Q: What does GGA-PBEsol give for CoGe2 (space group Cmce, #64) (-0.5% biaxial strain in the (001) plane)?
A: The longest distance from Co to its first shell of neighbours is 2.500 Å and the strain normal to the (001) plane is 0.370 %.

Q: What does GGA-PBEsol give for Sn2Cu3Ni2Co (space group Pm, #6) (-3% uniaxial strain along [100])?
A: The longest distance from Co to its first shell of neighbours is 2.735 Å and the mean transverse strain is 1.121 %.

Q: What does GGA-PBE give for Ni2CoFe3 (space group Pmmm, #47)?
A: The longest distance from Co to its first shell of neighbours is 2.543 Å.

Q: What does GGA-PBEsol give for Co5Fe3 (space group Pmm2, #25) (-1.6% biaxial strain in the (010) plane) (remark: doubtful)?
A: The longest distance from Co to its first shell of neighbours is 2.433 Å and the strain normal to the (010) plane is 0.773 %.

Task: estimate the GGA-PBE result for NiCoFe14 (space group Cmmm, #65).
Answer: longest distance from Co to its first shell of neighbours 2.465 Å

Q: What does GGA-PBEsol give for Ni2CoHfSi4 (space group Pm, #6) (+1% uniaxial strain along [100])?
A: The longest distance from Co to its first shell of neighbours is 2.450 Å and the mean transverse strain is -0.387 %.

Q: What does GGA-PBEsol give for NiCoFe3 (space group Fmm2, #42) (-3.6% biaxial strain in the (100) plane)?
A: The longest distance from Co to its first shell of neighbours is 2.431 Å and the strain normal to the (100) plane is 6.785 %.

Task: estimate the GGA-PBEsol result for FeCoMnNi (space group Pmmm) (+2% uniaxial strain along [100]).
Answer: longest distance from Co to its first shell of neighbours 2.465 Å and mean transverse strain -0.657 %